Relaxed structures from a DFT study of these cases:
- the reaction AlCl3* + DME(g) → AlCl3(DME)* (DME = 1,2-dimethoxyethane) at a top Al atom (originally bonded to 3 O) on bare α-Al2O3(0001)
- the reaction AlCl3(DME)* + 3 H* (on O) → Al vacancy holding 3 H + AlCl3(DME)(g) (DME = 1,2-dimethoxyethane) at a top Al atom (originally bonded to 3 O) on bare α-Al2O3(0001)
- the reaction Al* + 3 HCl(g) + DME(g) → Al vacancy holding 3 H + AlCl3(DME)(g) (DME = 1,2-dimethoxyethane) at a top Al atom (originally bonded to 3 O) on bare α-Al2O3(0001)
- the etch reaction 1/2 Al2O3(s) + 3 HCl(g) + DME(g) → AlCl3(DME)(g) + 1.5 H2O(g) (DME = 1,2-dimethoxyethane) of bulk Al2O3 (R-3c)
- a top Al atom (originally bonded to 3 O) carrying 3 Cl (the surface has 3 H on its O atoms) on bare α-Al2O3(0001)
- a top Al atom (originally bonded to 3 O) carrying 3 Cl and 1 DME (the surface has 3 H on its O atoms; DME = 1,2-dimethoxyethane) on bare α-Al2O3(0001)

They can include metastable forms and reference structures, such as a clean host or a free molecule. Learned potentials proposed many of the starting structures, and made any amorphous part.

A slab (Al56C4Cl3H13O86), relaxed in r2SCAN+rVV10 with the first 35 atoms held:
162
Lattice="12.5758 0 0 -6.2879 10.891 0 0 0 27.5" pbc="T T F"
Al 0.001 0 6
Al 8.085 1.556 6
Al 3.594 3.112 6
Al -0.897 4.668 6
Al 7.187 6.224 6
Al 2.696 7.78 6
Al -1.796 9.335 6
O 11.002 0.59 6.137
O 1.299 1.069 6.137
O 3.871 1.453 6.137
O 6.511 2.146 6.137
O 9.383 2.625 6.137
O -0.621 3.009 6.137
O 2.019 3.702 6.137
O 4.892 4.181 6.137
O 7.464 4.565 6.137
O -2.472 5.258 6.137
O 0.401 5.737 6.137
O 2.972 6.121 6.137
O 5.612 6.814 6.137
O -4.091 7.293 6.137
O -1.519 7.677 6.137
O 1.121 8.369 6.137
O 3.994 8.848 6.137
O 6.565 9.233 6.137
O -3.37 9.925 6.137
O -0.498 10.404 6.137
O 2.074 10.789 6.137
Al 5.391 1.038 7.002
Al 0.899 2.594 7.002
Al 8.984 4.149 7.002
Al 4.492 5.705 7.002
Al 0.001 7.261 7.002
Al -4.491 8.817 7.002
Al 3.594 10.373 7.002
Al 2.695 0.521 7.286
Al 10.781 2.076 7.282
Al 6.288 3.629 7.284
Al 1.798 5.184 7.287
Al -2.693 6.74 7.279
Al 5.388 8.299 7.28
Al 0.898 9.855 7.285
O 4.267 0.068 8.293
O 6.79 0.562 8.286
O 9.589 0.928 8.276
O -0.219 1.619 8.276
O 2.303 2.112 8.29
O 5.096 2.486 8.289
O 7.868 3.179 8.277
O 10.384 3.672 8.276
O 0.617 4.047 8.284
O 3.387 4.729 8.292
O 5.889 5.223 8.283
O 8.704 5.612 8.268
O -1.105 6.284 8.278
O 1.402 6.784 8.28
O 4.204 7.159 8.28
O 6.975 7.846 8.272
O -3.085 8.342 8.28
O -0.286 8.709 8.273
O 2.475 9.393 8.285
O 4.996 9.892 8.281
O -4.783 10.264 8.276
Al -0.001 0.008 9.167
Al 8.086 1.565 9.168
Al 3.587 3.108 9.184
Al -0.894 4.663 9.177
Al 7.189 6.233 9.151
Al 2.695 7.77 9.179
Al -1.787 9.336 9.17
Al 5.383 1.033 9.618
Al 0.896 2.597 9.615
Al 9.016 4.149 9.6
Al 4.487 5.707 9.605
Al 0.005 7.251 9.568
Al -4.491 8.819 9.558
Al 3.578 10.369 9.569
O 7.505 4.822 10.418
O 5.798 6.704 10.45
O -0.698 10.286 10.45
O 8.354 0.101 10.485
O 11.152 0.465 10.467
O 1.109 0.958 10.452
O 3.905 1.683 10.549
O 6.671 2.067 10.47
O 9.174 2.518 10.462
O -0.629 3.228 10.458
O 2.215 3.595 10.474
O 4.725 4.039 10.504
O -2.277 5.154 10.455
O 0.225 5.65 10.5
O 2.971 6.327 10.467
O 8.305 7.213 10.479
O -1.499 7.872 10.475
O 1.27 8.242 10.496
O 3.795 8.763 10.479
O 6.59 9.419 10.498
O -3.227 9.799 10.491
Al 6.369 3.717 11.289
Al -2.676 6.717 11.429
Al 2.677 0.544 11.499
Al 10.74 2.088 11.458
Al 1.806 5.162 11.484
Al 5.38 8.279 11.473
Al 0.862 9.869 11.478
Al 12.559 0.021 11.736
Al 7.18 6.201 11.738
Al -1.817 9.335 11.745
Al 8.05 1.558 11.762
Al 3.578 3.101 11.793
Al -0.903 4.65 11.766
Al 2.688 7.763 11.759
O 7.613 3.112 12.521
O 6.032 5.064 12.525
Al -4.511 8.829 12.55
O 6.886 0.478 12.596
O 9.567 1.141 12.625
O -0.431 1.545 12.553
O 2.421 2.027 12.63
O -2.04 3.55 12.622
O 0.623 4.21 12.633
O 3.242 4.65 12.626
O 8.725 5.74 12.574
O -1.304 6.185 12.623
O 1.579 6.649 12.643
Al 0 7.263 12.634
O 4.214 7.363 12.59
O 6.787 7.713 12.625
O -2.937 8.198 12.601
O -0.302 8.928 12.627
O 2.265 9.298 12.612
O 5.16 9.788 12.612
Al 3.571 10.367 12.65
O -4.799 10.496 12.629
O -2.227 10.849 12.581
H 9.648 3.934 12.67
Al 0.848 2.556 13.04
Al 4.524 5.747 13.002
Al 5.343 0.862 13.221
O 4.95 2.63 13.161
H 7.567 3.355 13.447
H 8.887 6.052 13.466
H 2.349 4.295 14.421
Al 5.036 3.175 14.841
H 12.06 0.641 14.855
O 0.614 2.348 14.941
H 11.107 2.138 15.026
Cl 4.812 5.532 15.215
C -0.574 1.605 15.35
Cl 5.104 0.771 15.441
C 2.234 4.045 15.48
H 0.148 4.269 15.577
Cl 6.994 3.322 15.746
O 3.336 3.13 15.801
C 0.882 3.48 15.781
H 2.37 4.959 16.061
H -0.532 1.493 16.433
H 0.774 3.158 16.819
C 3.426 2.834 17.217
H 4.422 2.448 17.415
H 2.688 2.075 17.471
H 3.261 3.754 17.78

A slab (Al56C4Cl3H13O86), relaxed in r2SCAN+rVV10 with the first 35 atoms held:
162
Lattice="12.5758 0 0 -6.2879 10.891 0 0 0 27.5" pbc="T T F"
Al 0.001 0 6
Al 8.085 1.556 6
Al 3.594 3.112 6
Al -0.897 4.668 6
Al 7.187 6.224 6
Al 2.696 7.78 6
Al -1.796 9.335 6
O 11.002 0.59 6.137
O 1.299 1.069 6.137
O 3.871 1.453 6.137
O 6.511 2.146 6.137
O 9.383 2.625 6.137
O -0.621 3.009 6.137
O 2.019 3.702 6.137
O 4.892 4.181 6.137
O 7.464 4.565 6.137
O -2.472 5.258 6.137
O 0.401 5.737 6.137
O 2.972 6.121 6.137
O 5.612 6.814 6.137
O -4.091 7.293 6.137
O -1.519 7.677 6.137
O 1.121 8.369 6.137
O 3.994 8.848 6.137
O 6.565 9.233 6.137
O -3.37 9.925 6.137
O -0.498 10.404 6.137
O 2.074 10.789 6.137
Al 5.391 1.038 7.002
Al 0.899 2.594 7.002
Al 8.984 4.149 7.002
Al 4.492 5.705 7.002
Al 0.001 7.261 7.002
Al -4.491 8.817 7.002
Al 3.594 10.373 7.002
Al 2.701 0.521 7.289
Al 10.78 2.073 7.275
Al 6.285 3.628 7.287
Al 1.803 5.192 7.287
Al -2.691 6.744 7.277
Al 5.383 8.297 7.278
Al 0.896 9.852 7.286
O 4.259 0.059 8.31
O 6.786 0.559 8.287
O 9.591 0.937 8.279
O -0.222 1.627 8.287
O 2.303 2.111 8.296
O 5.095 2.481 8.29
O 7.874 3.18 8.284
O 10.387 3.678 8.277
O 0.614 4.032 8.281
O 3.385 4.725 8.289
O 5.892 5.219 8.281
O 8.709 5.616 8.288
O -1.12 6.287 8.268
O 1.404 6.789 8.267
O 4.205 7.157 8.27
O 6.978 7.845 8.273
O -3.092 8.348 8.278
O -0.288 8.712 8.27
O 2.483 9.401 8.271
O 5.006 9.889 8.271
O -4.781 10.265 8.276
Al -0.889 4.682 9.12
Al 0.01 0.001 9.159
Al 8.076 1.556 9.168
Al 3.593 3.109 9.194
Al 7.175 6.233 9.162
Al 2.696 7.772 9.182
Al -1.783 9.319 9.194
Al -4.487 8.811 9.53
Al 5.378 1.022 9.633
Al 0.913 2.601 9.616
Al 9.01 4.172 9.601
Al 4.483 5.712 9.605
Al 0.018 7.29 9.614
Al 3.558 10.34 9.563
O 11.176 0.431 10.413
O 7.506 4.827 10.429
O 0.259 5.627 10.396
O 5.795 6.71 10.435
O -1.524 7.877 10.446
O 1.314 8.288 10.448
O 8.37 0.135 10.487
O 1.095 0.97 10.46
O 6.673 2.074 10.469
O 9.209 2.557 10.474
O -0.672 3.244 10.495
O 2.203 3.604 10.486
O 4.715 4.038 10.499
O -2.269 5.126 10.516
O 2.978 6.332 10.455
O 8.309 7.232 10.512
O 3.807 8.761 10.461
O 6.615 9.413 10.52
O -3.274 9.775 10.544
O -0.703 10.277 10.466
O 3.9 1.684 10.559
Al 10.772 1.967 11.249
Al 6.351 3.723 11.298
Al 2.693 0.542 11.529
Al 1.833 5.216 11.482
Al -2.645 6.725 11.494
Al 5.351 8.291 11.485
Al 0.851 9.841 11.515
Al -0.773 4.82 11.635
Al -0.002 0.039 11.761
Al 8.041 1.594 11.767
Al 3.573 3.107 11.814
Al 7.164 6.221 11.751
Al 2.635 7.789 11.771
Al -1.768 9.284 11.803
Al -4.5 8.836 12.282
O -0.486 1.618 12.524
O 6.001 5.087 12.503
O 6.898 0.491 12.597
O 9.617 1.248 12.581
O 2.399 2.031 12.633
O 7.56 3.114 12.569
O 0.564 4.227 12.629
O 3.23 4.665 12.627
O 8.704 5.704 12.602
O -1.272 6.179 12.61
O 1.513 6.666 12.568
O 4.182 7.389 12.584
O 6.778 7.749 12.595
O -2.947 8.183 12.614
O -0.267 8.847 12.636
O 2.286 9.35 12.62
O 5.134 9.84 12.602
O -4.797 10.496 12.627
O -2.202 10.84 12.587
Al 3.562 10.446 12.74
H 8.144 3.828 12.863
Al 0.831 2.589 13.045
Al 4.504 5.78 13.011
O 4.949 2.639 13.162
Al 5.355 0.864 13.252
Al 0.011 7.224 13.302
H 8.843 6.044 13.491
H 2.477 4.392 14.49
H 0.666 0.387 14.76
Al 5.169 3.255 14.819
O 0.721 2.43 14.921
O 0.12 7.017 15.023
Cl 4.927 5.604 15.186
Cl 5.154 0.756 15.446
H 2.158 1.017 15.49
C 1.074 1.121 15.45
C 2.369 4.13 15.544
H 0.303 4.344 15.54
H -0.384 7.597 15.593
O 3.484 3.211 15.848
C 1.012 3.549 15.79
Cl 7.019 3.327 15.877
H 2.484 5.037 16.138
H 0.613 1.026 16.433
H 0.832 3.219 16.814
C 3.686 3.074 17.277
H 4.539 2.418 17.425
H 2.796 2.627 17.718
H 3.881 4.058 17.705

A molecule (AlC4Cl3H10O2), relaxed in r2SCAN+rVV10:
20
AlC4Cl3H10O2
Al -1.937 -1.154 0.18
Cl -1.103 -2.776 1.227
Cl -3.479 -1.701 -1.166
Cl -2.399 0.626 1.226
O 0.868 -0.034 1.365
C 1.058 1.031 2.278
C 1.414 0.22 0.1
C 0.846 -0.809 -0.84
O -0.585 -0.622 -1.048
C -0.913 0.449 -1.965
H 0.587 1.949 1.91
H 0.58 0.735 3.208
H 2.125 1.213 2.454
H 2.511 0.125 0.101
H 1.175 1.24 -0.236
H 1.319 -0.77 -1.823
H 0.943 -1.805 -0.413
H -0.394 0.263 -2.904
H -1.988 0.409 -2.117
H -0.628 1.408 -1.537

A molecule (AlC4Cl3H10O2), relaxed in r2SCAN+rVV10:
20
AlC4Cl3H10O2
Al -1.238 0.065 1.1
Cl -2.653 -1.343 0.339
Cl -1.48 2.196 1.015
Cl -1.303 -0.293 3.234
O -0.658 0.253 -1.049
C -1.537 0.907 -1.973
C 0.672 0.746 -1.087
C 1.434 -0.232 -0.241
O 0.663 -0.45 0.961
C 1.303 -1.445 1.799
H -2.523 0.486 -1.804
H -1.549 1.981 -1.785
H -1.2 0.691 -2.989
H 0.704 1.763 -0.683
H 1.059 0.742 -2.111
H 1.536 -1.194 -0.75
H 2.419 0.146 0.041
H 1.369 -2.38 1.241
H 0.687 -1.557 2.682
H 2.296 -1.081 2.061
